First-principles data

Q: What does DFT (r2SCAN) give for AlAu₄Ba₂In₂ [I4/mmm, tetragonal]?
A: The absorption of a small sphere in water (400 to 700 nm) is 26 μm²/μm³ and the absorption of a small sphere in water (700 to 1350 nm) is 5.0 μm²/μm³.

Q: What does r2SCAN+rVV10 give for NiSTe [P3m1, trigonal]?
A: The absorption of a small sphere in water (400 to 700 nm) is 18 μm²/μm³ and the absorption of a small sphere in water (700 to 1350 nm) is 4.1 μm²/μm³.

Q: What does DFT (r2SCAN) give for NiPtZn₂ [P4/mmm, tetragonal]?
A: The absorption of a small sphere in water (400 to 700 nm) is 19 μm²/μm³ and the absorption of a small sphere in water (700 to 1350 nm) is 5.2 μm²/μm³.

Task: estimate the DFT (r2SCAN) result for InPd₂Pt₉ [P4/mmm, tetragonal].
Answer: absorption of a small sphere in water (400 to 700 nm) 14 μm²/μm³ and absorption of a small sphere in water (700 to 1350 nm) 2.4 μm²/μm³

Q: What does DFT (r2SCAN) give for Al₈Cu₄Dy [I4/mmm, tetragonal]?
A: The absorption of a small sphere in water (400 to 700 nm) is 8.9 μm²/μm³ and the absorption of a small sphere in water (700 to 1350 nm) is 3.4 μm²/μm³.

Q: What does DFT (r2SCAN) give for LaMgZn [P6̄m2, hexagonal]?
A: The absorption of a small sphere in water (400 to 700 nm) is 23 μm²/μm³ and the absorption of a small sphere in water (700 to 1350 nm) is 4.7 μm²/μm³.

Q: What does DFT (r2SCAN) give for HfNb₄Ta [C2/m, monoclinic]?
A: The absorption of a small sphere in water (400 to 700 nm) is 16 μm²/μm³ and the absorption of a small sphere in water (700 to 1350 nm) is 3.7 μm²/μm³.

Q: What does DFT (r2SCAN) give for Al₃La₂SiZn₄ [P4̄m2, tetragonal]?
A: The absorption of a small sphere in water (400 to 700 nm) is 12 μm²/μm³ and the absorption of a small sphere in water (700 to 1350 nm) is 4.6 μm²/μm³.

Task: estimate the DFT (r2SCAN) result for Ga₉Mg₂Sr₃ [Immm, orthorhombic].
Answer: absorption of a small sphere in water (400 to 700 nm) 10 μm²/μm³ and absorption of a small sphere in water (700 to 1350 nm) 5.6 μm²/μm³

Q: What does DFT (r2SCAN) give for AgAu₃Ca₂Ge₄ [P4̄m2, tetragonal]?
A: The absorption of a small sphere in water (400 to 700 nm) is 24 μm²/μm³ and the absorption of a small sphere in water (700 to 1350 nm) is 5.4 μm²/μm³.

Task: estimate the DFT (r2SCAN) result for Y2Au4GaAl3 [P-4m2].
Answer: absorption of a small sphere in water (400 to 700 nm) 21 μm²/μm³ and absorption of a small sphere in water (700 to 1350 nm) 5.8 μm²/μm³

Q: What does DFT (r2SCAN) give for Ba₂NiZn₆ [P3̄m1, trigonal]?
A: The absorption of a small sphere in water (400 to 700 nm) is 24 μm²/μm³ and the absorption of a small sphere in water (700 to 1350 nm) is 6.1 μm²/μm³.

Q: What does DFT (r2SCAN) give for Al₃Au₄La₂ [Cmce, orthorhombic]?
A: The absorption of a small sphere in water (400 to 700 nm) is 19 μm²/μm³ and the absorption of a small sphere in water (700 to 1350 nm) is 4.0 μm²/μm³.

Task: estimate the DFT (r2SCAN) result for AlSSe₂Y₄ [P2/m, monoclinic].
Answer: absorption of a small sphere in water (400 to 700 nm) 26 μm²/μm³ and absorption of a small sphere in water (700 to 1350 nm) 10 μm²/μm³

Task: estimate the DFT (r2SCAN) result for In₃Mg₄Zn [P4/mmm, tetragonal].
Answer: absorption of a small sphere in water (400 to 700 nm) 6.1 μm²/μm³ and absorption of a small sphere in water (700 to 1350 nm) 2.4 μm²/μm³

Q: What does DFT (r2SCAN) give for Cu₃GeSc₃Si₂ [P6̄2m, hexagonal]?
A: The absorption of a small sphere in water (400 to 700 nm) is 13 μm²/μm³ and the absorption of a small sphere in water (700 to 1350 nm) is 4.3 μm²/μm³.

Q: What does DFT (r2SCAN) give for CrFeSb [F4̄3m, cubic]?
A: The absorption of a small sphere in water (400 to 700 nm) is 13 μm²/μm³ and the absorption of a small sphere in water (700 to 1350 nm) is 8.9 μm²/μm³.

Task: estimate the DFT (r2SCAN) result for GeNiZr [Pnma, orthorhombic].
Answer: absorption of a small sphere in water (400 to 700 nm) 13 μm²/μm³ and absorption of a small sphere in water (700 to 1350 nm) 4.3 μm²/μm³

Task: estimate the DFT (r2SCAN) result for CuLa₂Pd₃Sn₄ [P4̄m2, tetragonal].
Answer: absorption of a small sphere in water (400 to 700 nm) 22 μm²/μm³ and absorption of a small sphere in water (700 to 1350 nm) 7.8 μm²/μm³

Q: What does DFT (r2SCAN) give for Mg₃RhY₃Zn₂ [P6̄2m, hexagonal]?
A: The absorption of a small sphere in water (400 to 700 nm) is 26 μm²/μm³ and the absorption of a small sphere in water (700 to 1350 nm) is 6.4 μm²/μm³.

Q: What does DFT (r2SCAN) give for GePdY₂ [Amm2, orthorhombic]?
A: The absorption of a small sphere in water (400 to 700 nm) is 20 μm²/μm³ and the absorption of a small sphere in water (700 to 1350 nm) is 6.1 μm²/μm³.

Task: estimate the DFT (r2SCAN) result for Ag₁₁AlCa [C2/m, monoclinic].
Answer: absorption of a small sphere in water (400 to 700 nm) 28 μm²/μm³ and absorption of a small sphere in water (700 to 1350 nm) 2.1 μm²/μm³

Task: estimate the DFT (r2SCAN) result for Nb₂PtSn [P4/mmm, tetragonal].
Answer: absorption of a small sphere in water (400 to 700 nm) 17 μm²/μm³ and absorption of a small sphere in water (700 to 1350 nm) 4.3 μm²/μm³

Task: estimate the DFT (r2SCAN) result for Al₁₃Ca₇ [P3̄m1, trigonal].
Answer: absorption of a small sphere in water (400 to 700 nm) 15 μm²/μm³ and absorption of a small sphere in water (700 to 1350 nm) 5.4 μm²/μm³